Calculated properties

rhombohedral TiRuO3 (R-3), Vac(Ti)^0 defect, 40-atom cell / OFR2 / net spin moment of the cell: 2.001 μB / largest spin moment on one atom: 0.813 μB
IrAlF6 (R-3), (10-10) surface, 7.1 Å film / LDA / ionization energy: 7.05 eV